Calculated properties

ZnO, P incorporated on the O sublattice (PO), neutral, 1 unpaired electron; HSE06; P self-force constant along the softest principal axis 9.3 eV/Å²; on-site force constant of P along the intermediate principal axis 11.8 eV/Å²; on-site spring constant k_max of phosphorus in the direction of greatest stiffness 13.3 eV/Å²
4H-SiC(0001) with all surface Si atoms passivated by one OH each, etch step (*C)3Si(OH) + H2O(g) → (*C)2Si(OH)2 + *CH (H2O breaking the Si-C back bond), 0.98 nm² cell; r²SCAN+rVV10 (remark: on the hexagonally stacked one of this polytype's two terraces; the saddle covers only a later part of the step; charges from the smooth valence density); total Bader charge of the gas-derived atoms at the transition state -0.19 e